Crystal & Space group & System & Functional & Remark & Result \\
\hline
AlB2-type YSi2 & - & Sn atom occupying an Y lattice site (SnY), on 1 of 8 sublattice sites & MGGAC & - & near-Fermi-level density of states (DOS, window half-width ≈ 0.4 eV) 0.493 states/eV per atom \\
RbBeCl3 & Cmc21 & (010) surface, 6.9 Å film & r2SCAN & - & surface energy γ 0.11 J/m² \\
monoclinic Ba4Sn2Bi5 & #10 & - & HISS & - & volume per atom 37.8 Å^3/atom \\
tetragonal Sc3PdAg2 & #123 & neutral Pd vacancy (VPd), 24-atom cell, μi = μi(pure element) & HSE06 & doubtful: it includes the strain energy of another functional's geometry & E_form 2.77 eV \\
hexagonal YbPt2B(11-20) surface & #180 & 6.2 Å thick layer & HISS & - & work function 3.93 eV \\
Sc5ZrRh6 & Cmmm & (010) surface, 6.7 Å film & HSE06 & - & work function 3.97 eV \\
LuTlPo2 & R-3m & - & HSE06 & - & calculated minimum direct energy gap 1.202 eV; directionally averaged hole effective mass (harmonic mean) 0.148 m_0 \\
rhombohedral In3Ga3Se8 & #166 & S atom occupying a Se lattice site (SSe) (next to 2 Ga and 2 In), on 1 of 16 sublattice sites & optB88-vdW & - & near-Fermi-level density of states (DOS, window half-width ≈ 0.4 eV) 0.268 states/eV per atom \\
orthorhombic Cs2RbI3(100) surface & #71 & 10.6 Å thick layer & PBEsol & - & E_vac − E_VBM 5.22 eV \\
VPt2S3Se3 & Cm & sheet, 2 layers & r²SCAN+D3(BJ) & doubtful & E_vac − E_VBM 5.21 eV \\
LaYCo2 & Amm2 & (010) surface, 4.0 Å film & PBEsol+SOC & doubtful: it includes the strain energy of another functional's geometry & surface energy γ 1.27 J/m² \\
trigonal NbS & #164 & Sn atom occupying a Nb lattice site (SnNb), on 1 of 18 sublattice sites & PBEsol & - & near-Fermi-level density of states (DOS, window half-width ≈ 0.4 eV) 0.580 states/eV per atom \\